We ran r²SCAN on D022 Al3Hf(112) with one adsorbed F atom per cell (A = 116 Å² per surface cell) and found that its mean Hf-F bond length between added atoms and substrate is 1.91 angstrom.

When MoO(NH₂)Cl* dissociation to MoOCl* + NH₂* on β-Mo₂N(001) (Mo/N termination) is calculated with optB88-vdW//rev-vdW-DF2 (remark: the same calculation in rev-vdW-DF2 missed its lab check), the activation barrier relative to the adsorbed reactant is 0.62 eV.

We ran ωB97M-V//r2SCAN+rVV10 with a CCSD(T) cluster correction on the etch step (*NH)2(*O)SiF + H(g) → (*NH)(*O)SiHF + *NH• (H• breaking the Si-N back bond, from the Si side; NH in place of two of the site's O neighbours) on α-cristobalite SiO₂(101) with 4.9 single Si-OH groups per nm² (A = 1.63 nm² per surface cell) (remark: this method missed its lab check on barriers; semilocal DFT tends to lower or remove radicals' barriers) and found that its intrinsic activation energy (relative to the adsorbed reactant) is 1.34 eV, its transition-state energy vs. reactants at infinite separation is 1.34 eV and its effective barrier, defined as the largest rise from any state to a later state is 1.34 eV.

We ran detailed balance with unit sticking on r2SCAN+rVV10//rev-vdW-DF2 on CH₂NH adsorbed on Si-terminated TiSi₂(111) (Strukturbericht C54) (remark: the same calculation in rev-vdW-DF2 missed its lab check on binding energies) and found that its log10(k_des/s⁻¹) at 200 °C is -2.1, its log10(k_des/s⁻¹) at 300 °C is 1.4 and its log10(k_des/s⁻¹) at 400 °C is 3.8.

When an O atom (bonded to 2 In, 1 Ga and 1 Zn; to 1 In, 1 Ga and 2 Zn without the defect; 2.71 Å from the defect) at interstitial H (charge +1; as a hydroxyl; nearest metals Zn at 2.5 Å, In at 2.6 Å, Ga at 2.7 Å, In at 2.8 Å and Zn at 2.9 Å) in a-In–Ga–Zn–O with cation ratio In:Ga:Zn = 1:1:4 is calculated with r²SCAN (remark: not checked against measurements; a learned potential made the glass; without the cell's charged background, about 0.2 eV higher per unit of positive charge; with the core hole its sign may differ), the initial-state oxygen 1s core-electron binding energy minus its mean value in the film without defects is 0.29 eV and the initial-state O 1s core-level shift (CLS) from the same atom's binding energy in the pristine structure is 0.21 eV.

We ran ωB97X-D3(BJ) on the silylation channel of the gas-phase Rh(CH₂CHCH₂)(CO)₂ + Si₂H₆ reaction leading to Rh(SiH₃)(CO)₂ + SiH₃CH₂CHCH₂ and found that its entropy change at 298 K and 1 bar from the separated reactants to the singlet activated complex of step 1 of 2 is -173.8 J/(mol K) and its zero-point energy contribution to the transition-state enthalpy relative to the separated reactants (singlet pathway, step 1 of 2) is 7.0 kJ mol⁻¹.

When polar orthorhombic (Pca21) Hf₀.₅Zr₀.₅O₂ with Y on 3.12% of the cation sites and H on 1.56% of the anion sites (no applied stress, random alloy modelled by one Zr₁₆Hf₁₅YO₆₃H SQS, single-domain, axis convention: 1 the longest axis, 3 parallel to P on the fluorite-referenced branch) is calculated with r²SCAN (remark: not checked against measurements), the C11 is 364 GPa, the C22 is 396 GPa, the C33 is 390 GPa, the C23 is 129 GPa, the C13 is 107 GPa and the C12 is 140 GPa.

We ran transition-state theory on HSE06-D3(BJ)//r2SCAN+rVV10 on the reaction O-H* + HfCl4 → O-HfCl3* + HCl at a full inhibitor layer of butanal (bound by butanal + H* → C4H9O*; 3.0 per nm²), less one molecule per cell, on hydroxylated monoclinic ZrO2(-111), with 4.5 bridging OH per nm² (1.33 nm² cell, gas at 10 Pa) (remark: not checked against measurements; from a constrained structure, not a true saddle; the true top may be higher; with estimated vibrations) and found that its E_a(from adsorbed state, 250 °C) in the Arrhenius rate law is 0.51 eV, its log10 of the forward rate constant from the adsorbed state (s⁻¹) at 250 °C is 8.2 and its log10 of the reaction probability per surface collision at 250 °C is 0.0.

When the gas-phase dissociative electron attachment e⁻ + Co(SiCl3)(CO)2 → Co(CO)2⁻ + SiCl3 is calculated with ωB97M-V//ωB97X-D3(BJ) (remark: not checked against measurements; a ground state's spin is unsure; spin-contaminated), the minimum energy thermochemically required for the reaction at 0 K is 1.62 eV.

When the Si–O bond-breaking reaction of the HF₂⁻ anion with the silylated oxide or low-κ film model cluster SiF₃-OSi(CH₃)₃ in water (3 additional explicit water molecules, 1 M etchant, associative mechanism) is calculated with ωB97M-V/SMD//B3LYP-D4 (remark: this method missed its lab check; no saddle was found, so a constrained structure stands in for it), the first transition-state free energy referenced to the reactants at infinite separation (silicon–fluorine bond formation, 25 °C) is 30.1 kJ mol⁻¹.

When the dissociation step SiO(a) → O(a) + Si(a) on IrSi(011) (Si-terminated, b < a < c) is calculated with rev-vdW-DF2, the O-Si separation at the saddle point for the dissociating bond is 3.67 angstrom, the magnitude of the imaginary vibrational wavenumber at the saddle point, slab kept rigid is 76 cm-1, the total net Bader charge of the adsorbed species in the TS geometry is -0.41 e and the zero-point energy correction to the forward activation energy is -0.02 eV.

When gaseous Hf(NMe2)(OH)3 (name: (dimethylamido)trihydroxohafnium) is calculated with ωB97M-V without VV10//ωB97X-D3(BJ) (remark: not checked against measurements), the electronic contribution to the mean static polarizability is 13.0 Å^3.

We ran r²SCAN on an O atom (bonded to 3 In and 1 Ga; 3.63 Å from the defect) at an O vacancy holding two H (charge 0; as two H on metals; the missing O was bonded to 4 In; nearest metals In at 2.1 Å, In at 2.2 Å, In at 2.6 Å, In at 2.6 Å and In at 3.5 Å) in amorphous In-Ga-O with In:Ga = 2:1 (remark: such values missed their lab check; a learned potential made the glass) and found that its ¹⁷O quadrupole coupling C_Q (eQV_zz/h) is 2.55 MHz and its quadrupolar asymmetry parameter η_Q is 0.85.

We ran RPBE//rev-vdW-DF2 on CH₃C(O)CC(CH)O* on Mo(110) (remark: the same calculation in rev-vdW-DF2 missed its lab check) and found that its formation energy taking CH₄(g), H₂O(g) and H₂(g) as reference states is 5.98 eV.

We ran transition-state theory on rev-vdW-DF2//r2SCAN+rVV10 on the etch step Cl2(g) → Cl (near the surface, with no covalent bond to it) + Cl (on a further Si), with none of the surface's bonds parted (the first reaction of Cl2 near the Si-Si back bond of (*Si)SiCl3; once the site has reacted with 2 Cl2) on Si₀.₅Ge₀.₅(100)-(2×1) surface, each dimer atom capped by one Cl (A = 1.22 nm² per surface cell) (remark: r2SCAN+rVV10 missed its lab check on barriers; a higher saddle may lie on the way; a lower path may exist; another bond may react more easily; includes the strain of a crowded layer; one random arrangement of the alloy) and found that its log10 r (r in s⁻¹ per free site) from the gas phase at 1 Torr, 25 °C is -10.5, its log10 r (r in s⁻¹ per free site) from the gas phase at 1 Torr, 250 °C is -5.0, its log10 r (r in s⁻¹ per free site) from the gas phase at 1 Torr, 600 °C is -2.0, its log10 of the rate constant (s⁻¹) from the adsorbed state at 25 °C is -3.8 and its log10 of the rate constant (s⁻¹) from the adsorbed state at 250 °C is 2.7.

We ran r²SCAN on an O atom (bonded to 1 In, 1 Ga and 1 Zn at 1.82 to 2.20 Å) in a-In–Ga–Zn–O with cation ratio In:Ga:Zn = 1:2:1 (defect-free quenched configuration #2) (remark: such values missed their lab check; a learned potential made the glass) and found that its ¹⁷O quadrupole coupling C_Q (eQV_zz/h) is 5.22 MHz and its quadrupolar asymmetry parameter η_Q is 0.70.